Task: estimate the PBEsol result for the band of the symmetric Ru-Si stretch of SiH bonded to three Ru (one mode per cell) at the reacting site after the step SiH3* → SiH2* + H* (earlier: SiH4 dissociates at its bond to H) on bare ruthenium (0001) substrate (in-plane cell area of 1.0 nm²) (remark: other bonds also changed, which the equation doesn't show; the product may have lower forms).
Answer: mean length of the stretching bonds 2.352 Å

Task: estimate the PBEsol result for the band of the O-H stretch of hydrogen-bonded OH bonded to Ga and In (one mode per cell) at the reacting site before the step O-H* + HfCl4 → O-HfCl3* + HCl on amorphous InGaZnO4 with 6.9 OH/nm² (in-plane cell area of 1.2 nm²) (remark: one small patch, and a learned potential made the glass).
Answer: mean length of the stretching bonds 1.003 Å

Q: What does PBEsol give for the band of the O-H stretch of OH bonded to Si (one mode per cell) at the reacting site after the step O-H* + MoO2Cl2 → O-MoO2Cl* + HCl on Si(111), with one OH on each top Si atom (1.2 nm² cell) (remark: an idealized termination; the product may have lower forms)?
A: The mean length of the stretching bonds is 0.977 Å.

Q: What does PBEsol give for the band of the C-C stretch of CH bonded to two C (mixed with the bend of CH bonded to two C; the highest in wavenumber of 3 such; 2 modes per cell) at the reacting site after the step O-H* + SiPh(OMe)3 → O-SiPh(OMe)2* + MeOH on hydroxylated α-Al2O3(0001), with 15.3 bridging OH per nm² (1.4 nm² cell) (remark: the product may have lower forms)?
A: The mean length of the stretching bonds is 1.397 Å.